Computed values

When rhombohedral Sr2Zr7O16 (No. 148) is calculated with Boltzmann equation in the hybrid HSE06, the share of the lattice thermal conductivity that is tunnelling between modes at 300 K by the Boltzmann equation in HSE06 is 12.58 %, the ratio of the best direction's lattice thermal conductivity to the worst's at 300 K by the Boltzmann equation in HSE06 is 1.18, the lattice thermal conductivity in its worst direction at 300 K by the Boltzmann equation in HSE06 is 5.44 W/(m K), the mean width of the phonons, as a share of their frequency, at 300 K by the Boltzmann equation in HSE06 is 2.41 %, the mean lattice thermal conductivity at 300 K by the Boltzmann equation in HSE06 is 5.76 W/(m K) and the mean lattice thermal conductivity in HSE06 at 300 K in grains of 20 nm is 2.61 W/(m K).